When YSb3S6 in No. 11 is calculated with HSE, the calculated lowest direct bandgap is 1.53 eV.

We ran r²SCAN on SrPr3Ir2Ge6 in No. 191 and found that its average volume per atom is 22.8 Å³/atom.

We ran HSE on Cs2ZnBr4 in No. 62 and found that its calculated lowest direct bandgap is 5.12 eV and its calculated band gap with SOC is 5.00 eV.

We ran r²SCAN on the Ag2BiO3(010) surface in No. 34 and found that its specific surface energy is 0.76 J/m2.